| crystal | space group | method | remark | result |
|---|---|---|---|---|
| Cs2GaF5 | P4/mmm | PBEsol | - | elastic constant C13 16.80 GPa; elastic constant C33 78.44 GPa; elastic constant C44 13.68 GPa; Poisson's ratio (Hill average) 0.267; longitudinal speed of sound in a polycrystal 3.190 km/s; transverse speed of sound in a polycrystal 1.799 km/s |
| YIr | P6_3/mmc | HSE03 | doubtful: it relaxed to a cell whose proportions differ from the given one's by over 8% | elastic constant C13 112.6 GPa; elastic constant C33 173.5 GPa; elastic constant C44 45.66 GPa; Poisson's ratio (Hill average) 0.360; longitudinal speed of sound in a polycrystal 3.916 km/s; transverse speed of sound in a polycrystal 1.833 km/s |
| YInGa2N4 | I-4 | PBEsol | - | elastic constant C13 132.7 GPa; elastic constant C33 162.5 GPa; elastic constant C44 82.00 GPa; Poisson's ratio (Hill average) 0.347; longitudinal speed of sound in a polycrystal 6.018 km/s; transverse speed of sound in a polycrystal 2.916 km/s |
| YGaN2 | P-4m2 | PBEsol | - | elastic constant C13 118.9 GPa; elastic constant C33 171.4 GPa; elastic constant C44 26.46 GPa; Poisson's ratio (Hill average) 0.390; longitudinal speed of sound in a polycrystal 5.795 km/s; transverse speed of sound in a polycrystal 2.464 km/s |
| ordered ZnSn0.5Ge0.5O3 | R3 | PBEsol | - | elastic constant C13 93.37 GPa; elastic constant C33 225.2 GPa; elastic constant C44 24.62 GPa; Poisson's ratio (Hill average) 0.370; longitudinal speed of sound in a polycrystal 5.927 km/s; transverse speed of sound in a polycrystal 2.691 km/s |
| Lu2WMo | P4mm | PBEsol | - | elastic constant C13 48.71 GPa; elastic constant C33 123.5 GPa; elastic constant C44 46.38 GPa; Drude plasma energy (mean over directions) 4.367 eV; Drude plasma energy (in the basal plane) 4.619 eV; Drude plasma energy (along c) 3.814 eV |
| YCoH6 | R-3m | vdW-DF2 | - | elastic constant C13 36.46 GPa; elastic constant C33 133.1 GPa; elastic constant C44 32.76 GPa; Poisson's ratio (Hill average) 0.253; longitudinal speed of sound in a polycrystal 5.822 km/s; transverse speed of sound in a polycrystal 3.347 km/s |
| LiZn2AlO4 | I-42m | PBEsol | - | elastic constant C13 108.8 GPa; elastic constant C33 157.7 GPa; elastic constant C44 77.28 GPa; Poisson's ratio (Hill average) 0.328; longitudinal speed of sound in a polycrystal 6.490 km/s; transverse speed of sound in a polycrystal 3.285 km/s |